Simulation summary

Crystal & Space group & System & Functional & Remark & Result \\
\hline
wurtzite ZnO & P63mc & V_Zn–Mg_Zn center, charge -1, spin 1/2, about Cs symmetry, nucleus: Zn with 4 O at 1.96 to 1.98 Å, 3.55 Å from the atom with the most spin & hybrid DFT (HSE06) & - & quadrupole coupling eQVzz/h of ⁶⁷Zn -2.01 MHz; field-gradient asymmetry η 0.35; net spin on the atom (in its Voronoi cell) -0.001 electrons; net p spin on the atom (in its PAW sphere) -0.001 electrons; net d spin on the atom (in its PAW sphere) 0.001 electrons \\
CaPd2P2 & I4/mmm & - & r2SCAN + Boltzmann transport & this method missed its lab check & phonon-limited resistivity at 295 K (along a) 31.1 μΩ cm; phonon-limited resistivity at 295 K (along c) 11.6 μΩ cm; phonon-limited resistivity at 295 K (averaged over directions) 19.9 μΩ cm \\
the reaction cyclo[CH(CH2CH3)CH2CH2CH2CH2]* → cyclo[C(CH2CH3)CH2CH2CH2CH2]* + H* on Ru(0001) & - & - & harmonic transition-state theory on rev-vdW-DF2 & this method missed its lab check on barriers & log10 of the forward rate constant in s⁻¹ (200 °C) 4.9; log10 of the forward rate constant in s⁻¹ (300 °C) 6.2; log10 of the forward rate constant in s⁻¹ (400 °C) 7.2; log10 of the backward rate constant in s⁻¹ (300 °C, per site at unit coverages) 6.5; log10 of the reaction probability per collision from the gas (300 °C) -3.1 \\
Br in place of one Si atom in the top plane of the Si-terminated ZrSi2(021) surface & - & axes c < a < b, Br relaxes off the site & rev-vdW-DF2 & - & height of Br above the clean surface's top atoms 1.05 Å; displacement of Br from the lattice site 1.95 Å; distance from Br to the nearest Zr 2.76 Å; Bader charge of Br -0.62 e; largest displacement of a host atom 0.20 Å \\
polar o-phase (Pca21) HfO2 (101) film with 12 layers of metal ions and vacuum on both sides & - & polar axis [001], adsorbed species: OH⁻ (positive face) and H⁺ (negative face), 1 each per 36 Å² & r2SCAN+rVV10 & not checked against measurements & surface energy (mean of both faces, relative to the crystal and free H2O at 0 K) 1.55 J/m2; energy relative to the bulk monoclinic (P21/c) phase and free H2O at 0 K 338.8 meV per cation; energy of the crystal that it was cut from relative to the bulk monoclinic (P21/c) phase 44.8 meV per cation; energy change from the bare film (per pair of charges put on the faces, taking up H2O, negative if favorable) -4.387 eV \\
the gas-phase oxidative addition Ir(C2H4)Cp + HI → IrH(C2H4)CpI & - & - & ωB97X-D3(BJ) & - & I-H distance (broken bond, in the product) 2.77 Å; I-H Mayer bond order (broken bond, in the product) 0.04; Ir-I distance (new bond in the product) 2.62 Å; Ir-I Mayer bond order (new bond in the product) 0.81; Ir-H distance (new bond in the product) 1.57 Å; Ir-H Mayer bond order (new bond in the product) 0.83 \\
L12 Pt3In & - & r2SCAN-relaxed structure & r2SCAN + Boltzmann transport with a constant mean free path & this method missed its lab check & apparent carrier density from the size of the mean Hall coefficient at 295 K 2.52 ×10²² cm⁻³; Hall mobility at 295 K per nm of mean free path 2.54 cm²/(V s) \\
gaseous ScFCl2 & - & name: dichlorofluoroscandium & B2GP-PLYP-D3(BJ)//ωB97X-D3(BJ) & not checked against measurements & vertical ionization energy 11.71 eV; adiabatic ionization energy 10.94 eV; vertical electron affinity 1.29 eV; adiabatic electron affinity 1.51 eV; anion vertical detachment energy 1.77 eV \\
O on Se's site beside a vacancy of Se in the same plane in free-standing monolayer 2H-WSe2 & - & - & r2SCAN+rVV10 & not checked against measurements & formation energy when neutral (from O2 gas and solid Se) 1.12 eV \\
ZrO2(-111) (monoclinic, clean surface) & - & ordered monolayer of the phosphonic acid C10H6F17O3P (R-PO(OH)2 → RPO3H* + H*, R = 1H,1H,2H,2H-perfluorodecyl, H* on a surface anion) & BEEF-vdW on rev-vdW-DF2 geometries & this kind of calculation missed its lab check; at one density or more, protons moved, so the layer isn't quite the equation's product & packing density with the lowest energy per molecule (out of 2.25 and 3.38) 2.25 molecules/nm² \\
H2O adsorbed on α-cristobalite SiO2(101) with 2.4 OSiMe3 and 2.4 OH per nm² & - & coverage 0.61 per nm², intact & rev-vdW-DF2//r2SCAN+rVV10 & not checked against measurements; one of several forms of this termination & adsorption energy (negative if bound) -0.74 eV \\
a-InGaZnO4 cooled at a rate of 3 × 10¹² K/s & - & O atom (bonded to 2 In, 1 Ga and 1 Zn at 1.90 to 2.25 Å), defect-free, melt-quenched sample 7 & HSE06 on r2SCAN geometries & such values missed their lab check; a learned potential made the glass & quadrupole coupling C_Q of ¹⁷O 4.46 MHz \\